Calculated properties

Compound, Symmetry, System, Theory, Result
Ta3NbN6, P63/mcm, -, r2SCAN+rVV10, contrast of the reflectance between polarisations at 633 nm 25 points
TaMgLiO3, "Imm2, orthorhombic", -, r2SCAN+rVV10, contrast of the reflectance between polarisations at 633 nm 78 points
Nb3Hg4Sr2O10, "Cmmm, orthorhombic", -, r2SCAN+rVV10, contrast of the reflectance between polarisations at 633 nm 33 points
Y5CaP2S4, "C2/m, monoclinic", -, DFT-r2SCAN, contrast of the reflectance between polarisations at 633 nm 11 points; mean ε2 of the transitions between bands from 800 to 2500 nm 5.8; mean absorption of a small sphere in water from 700 to 1350 nm 34.3 μm² per μm³; mean absorption of a small sphere in water from 400 to 700 nm 10.7 μm² per μm³
Ga9Zn3O16, "P-4m2, tetragonal", -, DFT-r2SCAN, contrast of the reflectance between polarisations at 633 nm 0 points; mean ε2 of the transitions between bands from 800 to 2500 nm 1.3; mean absorption of a small sphere in water from 700 to 1350 nm 23.8 μm² per μm³; mean absorption of a small sphere in water from 400 to 700 nm 1.1 μm² per μm³
ZnCuSe2, "P3m1, trigonal", -, DFT-r2SCAN, contrast of the reflectance between polarisations at 633 nm 10 points; mean ε2 of the transitions between bands from 800 to 2500 nm 11.1; mean absorption of a small sphere in water from 700 to 1350 nm 26.8 μm² per μm³; mean absorption of a small sphere in water from 400 to 700 nm 8.2 μm² per μm³
ThBiEr2O4, "P4/mmm, tetragonal", -, DFT-r2SCAN, contrast of the reflectance between polarisations at 633 nm 36 points; redness a* less yellowness b* 41
Ti4O3N, Pm-3m, -, DFT-r2SCAN, contrast of the reflectance between polarisations at 633 nm 0 points; mean ε2 of the transitions between bands from 800 to 2500 nm 32.7; mean absorption of a small sphere in water from 700 to 1350 nm 2.5 μm² per μm³; mean absorption of a small sphere in water from 400 to 700 nm 27.8 μm² per μm³
Sc3CaO5, "Cmcm, orthorhombic", -, DFT-r2SCAN, contrast of the reflectance between polarisations at 633 nm 44 points; mean ε2 of the transitions between bands from 800 to 2500 nm 8.7; mean absorption of a small sphere in water from 700 to 1350 nm 30.0 μm² per μm³; mean absorption of a small sphere in water from 400 to 700 nm 5.2 μm² per μm³
Ca3NdO4, Pm-3m, -, DFT-r2SCAN, contrast of the reflectance between polarisations at 633 nm 0 points; mean ε2 of the transitions between bands from 800 to 2500 nm 0.9; mean absorption of a small sphere in water from 700 to 1350 nm 46.6 μm² per μm³; mean absorption of a small sphere in water from 400 to 700 nm 14.3 μm² per μm³
perovskite NiCaH3, -, -, DFT-r2SCAN, contrast of the reflectance between polarisations at 633 nm 0 points; mean ε2 of the transitions between bands from 800 to 2500 nm 5.4; mean absorption of a small sphere in water from 700 to 1350 nm 30.2 μm² per μm³; mean absorption of a small sphere in water from 400 to 700 nm 23.9 μm² per μm³
Cu5Rb3Se5, "P4/nmm, tetragonal", -, r2SCAN+rVV10, contrast of the reflectance between polarisations at 633 nm 3 points
Nb3N4, Pm-3m, -, DFT-r2SCAN, contrast of the reflectance between polarisations at 633 nm 0 points
LaSr2O3, "C2/m, monoclinic", -, r2SCAN+rVV10, contrast of the reflectance between polarisations at 633 nm 24 points; mean ε2 of the transitions between bands from 800 to 2500 nm 13.4; mean absorption of a small sphere in water from 700 to 1350 nm 24.4 μm² per μm³; mean absorption of a small sphere in water from 400 to 700 nm 19.0 μm² per μm³
AlCu3Li8Si4, "P-43m, cubic", -, DFT-r2SCAN, contrast of the reflectance between polarisations at 633 nm 0 points; mean ε2 of the transitions between bands from 800 to 2500 nm 11.8; mean absorption of a small sphere in water from 700 to 1350 nm 19.3 μm² per μm³; mean absorption of a small sphere in water from 400 to 700 nm 6.6 μm² per μm³
In8Hf2O15, C2/c, "wavelength: 633, thickness: 10", DFT-r2SCAN, contrast of the reflectance between polarisations at 633 nm 1 points; mean absorption of a small sphere in water from 400 to 700 nm 4.7 μm² per μm³; mean absorption of a small sphere in water from 700 to 1350 nm 23.4 μm² per μm³; mean ε2 of the transitions between bands from 800 to 2500 nm 2.4